DFT results

O_i in a-InGaZnO4 (quench rate 3 K/ps) (at a site where it rests at charge 0 as a peroxide ion, with O bonded to Ga at 2.04 Å, Zn at 2.13 Å, In at 2.27 Å, and O bonded to In at 2.16 Å, In at 2.20 Å) was studied in HSE06 hybrid DFT (remark: a learned potential made the glass; not checked against measurements, and a related check on crystals missed; a single hole may be bound too weakly; one site in one model), where its charge-state transition level (-1/-2) under the CBM equals 1.33 eV and its charge-state transition level (-1/-2) referenced to the VBM equals 1.15 eV.